formula, space group, case, functional, remark, result
YCu3Si2, Cmmm, -, PET-MAD-S 1.6 (machine-learned potential), without LO-TO splitting, highest optical phonon frequency at Γ 372 cm⁻¹
InHf4N4, "I4/m, no. 87", -, HSE06, -, average volume per atom 14.2 Å^3/atom
SrNiSeO6, "P312, no. 149", -, LDA, doubtful, static dielectric constant ε0 10.8
Ga2SiS, "I-42d, no. 122", "+2% uniaxial strain along [100], other dimensions held", LDA, -, ΔE vs. the undeformed cell 2.608 meV/atom; applied uniaxial stress (σ > 0 for tension) 2.059 GPa
InAl4P5, "R3m, no. 160", -, Hartree-Fock, -, calculated band gap 7.26 eV
CaZrCo2, "P4/mmm, no. 123", on the lattice of CaZrIr2, r2SCAN, -, softest optical mode frequency at q = 0 (negative if unstable) 113.5 cm⁻¹
LiMgPtSn, "F-43m, no. 216", -, r2SCAN, -, electrical resistivity at 300 K 8.9 uOhm cm
ScPdGa, "Cmcm, no. 63", -, HSE12, -, calculated band gap 0.00 eV
potassium hexafluoroaurate(V), "R-3m, no. 166", -, r2SCAN, -, static dielectric constant ε0 5.0
BaPb3Ga4O10, P1, -, r2SCAN, -, static dielectric constant ε0 28.1
AuAlS2, "R-3m, no. 166", -, PET-OMAD-S (machine-learned potential), -, bulk modulus B 85 GPa
cubic strontium metagermanate, -, -, GAM, -, DOS within ~0.2 eV of EF 0.130 states/eV per atom